Computed values

We ran r²SCAN+rVV10 on P-4m2 CdZnTe2(100) [zincblende (110)] on R-3m Sb2Te3(0001) and found that its work of separation (WoS) is 0.20 J/m^2, its shortest nearest-neighbor distance across the interface is 3.26 Å and its interface dipole (ID) is 0.16 eV.
When cubic La2O3(110) with a tetragonal SrS2(100) overlayer is calculated with r²SCAN+rVV10, the work of separation (WoS) is 0.74 J/m^2, the shortest nearest-neighbor distance across the interface is 2.48 Å and the interface dipole (ID) is 1.93 eV.
When orthorhombic CdP2(100) with a cubic BP(110) overlayer is calculated with r²SCAN+rVV10, the work of separation (WoS) is 0.71 J/m^2, the shortest nearest-neighbor distance across the interface is 2.07 Å and the interface dipole (ID) is 1.31 eV.
We ran r²SCAN+rVV10 on TiAl(101) on YF3(010) (β-YF3 structure) (remark: this method failed a lab check: a work of adhesion's change between two substrates) and found that its interfacial cleavage energy is 0.50 J/m^2, its min(W_sep, 2γ_metal) is 0.50 J/m^2 and its Young contact angle θY is 139 °.
When F-43m AlAs(110) on P-3m1 SrMg2Sb2(0001) is calculated with r²SCAN+rVV10, the work of separation (WoS) is 0.77 J/m^2, the shortest nearest-neighbor distance across the interface is 2.54 Å and the interface dipole (ID) is 1.09 eV.
When Pnma Sb2Se3(100) on I-42d AgInS2(110) is calculated with r²SCAN+rVV10, the work of separation (WoS) is 0.35 J/m^2, the shortest nearest-neighbor distance across the interface is 2.89 Å and the interface dipole (ID) is -0.68 eV.
When rhombohedral In6WO12(0001) with an orthorhombic PbBr2(001) overlayer is calculated with r²SCAN+rVV10, the work of separation (WoS) is 0.50 J/m^2, the shortest nearest-neighbor distance across the interface is 2.42 Å and the interface dipole (ID) is -0.27 eV.
We ran r²SCAN+rVV10 on rhombohedral CaCN2(01-12) with a rhombohedral LiRhO2(0001) overlayer and found that its work of separation (WoS) is 0.99 J/m^2, its shortest nearest-neighbor distance across the interface is 1.96 Å and its interface dipole (ID) is -1.40 eV.
We ran r²SCAN+rVV10 on a NiAl(110)/ZrO2(111) (baddeleyite type) stack (remark: this method failed a lab check: a work of adhesion's change between two substrates) and found that its interfacial cleavage energy is 1.16 J/m^2, its min(W_sep, 2γ_metal) is 1.16 J/m^2 and its Young contact angle θY is 115 °.
We ran r²SCAN+rVV10 on cubic K2Se(110) with an orthorhombic LaRhO3(100) overlayer and found that its work of separation (WoS) is 1.03 J/m^2, its shortest nearest-neighbor distance across the interface is 2.53 Å and its interface dipole (ID) is 1.63 eV.
When P6/mmm ZrB2(10-11) on Fm-3m Au(100) is calculated with r²SCAN+rVV10, the work of separation (WoS) is 3.03 J/m^2, the shortest nearest-neighbor distance across the interface is 2.15 Å and the contact potential difference Φ(film) − Φ(substrate) is -0.97 eV.
When monoclinic Y2Si2O7(010) with a body-centered cubic W(110) overlayer is calculated with r²SCAN+rVV10 (remark: this method failed a lab check: work of separation), the work of separation (WoS) is 1.10 J/m^2.